| Compound | Case | Functional | Remark | Initial-state O 1s binding-energy shift (relative to its element's mean in the defect-free film) [eV] | Initial-state O 1s binding-energy shift (relative to the same atom without the defect) [eV] |
|---|---|---|---|---|---|
| amorphous InGaZnO4 of low density (5.53 g/cm³) | O atom (bonded to 2 Ga and 1 Zn; 2.88 Å from the defect) at interstitial H (charge -1; as H on metal; nearest metals Zn at 1.7 Å, In at 1.9 Å, Ga at 3.1 Å, Ga at 3.4 Å and Zn at 3.4 Å) | DFT (r2SCAN) | not checked against measurements; a learned potential made the glass; usually not the lowest form at this charge; without the cell's charged background, about 0.2 eV higher per unit of positive charge; with the core hole its sign may differ | 0.18 | -0.04 |